{"formula": "CuRh2O4", "sg": "I41/amd", "xc": "r²SCAN", "stiffness coefficient c11 [GPa]": 312, "stiffness coefficient c12 [GPa]": 168, "stiffness coefficient c13 [GPa]": 144, "stiffness coefficient c33 [GPa]": 166, "stiffness coefficient c44 [GPa]": 40.4, "stiffness coefficient c66 [GPa]": 57.5}
{"formula": "Cs2Sc2NpTe6", "sg": "C2/m", "xc": "r2SCAN+rVV10", "Cs 5p electron count per atom (filled states)": 6.0, "centre of gravity of the occupied Cs 5p states with respect to the top of the valence band [eV]": -8.67, "Sc 3d electron count per atom (filled states)": 1.6, "Np 6d electron count per atom (filled states)": 2.4, "Np 5f electron count per atom (filled states)": 4.0, "centre of gravity of the occupied Np 5f states with respect to the top of the valence band [eV]": -0.80}
{"formula": "Y2Ir4Ga3Sn", "sg": "P-4m2", "xc": "r²SCAN", "remark": "metallic, and in good metals electrons carry most of the heat", "bulk-to-shear modulus ratio": 4.96, "longitudinal wave speed cL [km s⁻¹]": 4.09, "vt [km s⁻¹]": 1.63, "Debye-averaged speed of sound [km s⁻¹]": 1.85, "θD [K]": 207, "κ_min [W m⁻¹ K⁻¹]": 0.58}
{"formula": "Y3SnSe2", "sg": "Immm", "xc": "r2SCAN+rVV10", "Y 4d projected DOS at the Fermi level (states/eV per Y atom)": 0.46, "Sn 5s projected DOS at the Fermi level (states/eV per Sn atom)": 0.004, "Sn 5p projected DOS at the Fermi level (states/eV per Sn atom)": 0.16, "Se 4p projected DOS at the Fermi level (states/eV per Se atom)": 0.056}
{"formula": "Rb3NiO3", "sg": "Cmcm", "xc": "HSE06", "maximum absolute local magnetic moment on Ni (atomic-sphere integration) [μ_B]": 1.80, "maximum absolute local magnetic moment on O (atomic-sphere integration) [μ_B]": 0.38}
{"formula": "Ac2Ni2Se", "sg": "R-3m", "xc": "r2SCAN+rVV10", "average QTAIM charge of Ac [e]": 1.64, "average QTAIM charge of Ni [e]": -0.92, "average QTAIM charge of Se [e]": -1.44}
{"formula": "V8Al4C3N", "sg": "P-3m1", "xc": "r²SCAN", "interband ε2 at 0.5 eV": 41, "interband ε2 at 0.75 eV": 27, "interband ε2 at 1 eV": 25, "interband ε2 at 1.25 eV": 20, "interband ε2 at 1.5 eV": 18, "interband ε2 at 2 eV": 14}
{"formula": "NiIr3", "sg": "I4/mmm", "xc": "r²SCAN", "absolute value of the spin moment μS at the Ni site (SOC included) [μ_B]": 0.78, "total spin magnetic moment with spin-orbit coupling [μB per formula unit]": 1.60}
{"formula": "Sr3Ga2Ge4", "sg": "C2/m", "xc": "r²SCAN", "stiffness coefficient c44 [GPa]": 30.8, "stiffness coefficient c55 [GPa]": 31.1, "stiffness coefficient c66 [GPa]": 42.5, "stiffness coefficient c15 [GPa]": 1.8, "stiffness coefficient c25 [GPa]": -5.7, "stiffness coefficient c35 [GPa]": -5.6}
{"formula": "C8H9CuF8N4Sb", "sg": "P4/nmm", "xc": "r2SCAN+rVV10", "⟨V_Bader⟩(Cu) [Å^3]": 9.3, "⟨V_Bader⟩(Sb) [Å^3]": 8.2, "⟨V_Bader⟩(C) [Å^3]": 9.5, "⟨V_Bader⟩(N) [Å^3]": 13.0, "⟨V_Bader⟩(H) [Å^3]": 4.3, "⟨V_Bader⟩(F) [Å^3]": 16.0}
{"formula": "Y2MnF8", "sg": "C2/m", "xc": "r2SCAN+U", "energy above the ground-state hull [meV/atom]": 47, "mass density [g/cc]": 4.92}
{"formula": "CaCuAu4Ga2", "sg": "R-3m", "xc": "r²SCAN", "unscreened Drude ħω_p [eV]": 6.26, "lowest unscreened intraband plasma energy over electric-field directions [eV]": 4.09, "position of the lowest plasmon resonance [eV]": 11.69, "plasmonic quality factor −ε1/ε2 at 633 nm": 0.89, "solar energy absorption of an opaque layer [%]": 28, "fraction of daylight transmitted by a 10-nm-thick film [%]": 31}